DFT results

| compound | symmetry | case | method | remark | result |
|---|---|---|---|---|---|
| monoclinic hafnium dioxide | - | point defect Hf$_\text{i}$, net spin 0 μB at charge 0 and 1 μB at charge -1 | HISS | a lower electronic state was found; such values missed their lab check | E$_{abs}$ for electron photoemission to the conduction band from q = -1 (vertical) 1.41 eV |
| beta-Si3N4 | P63/m | Ge on Si's site, net spin 1 μB at charge -1 and 0 μB at charge -2 | HSE06 | one charge is never the lowest (negative U); it has rearranged away from the named sites; such energies were too low in their lab check | E$_{abs}$ for electron photoemission to the conduction band from q = -2 (vertical) 3.73 eV; vertical transition energy for radiative hole capture, initial charge state -2 2.03 eV |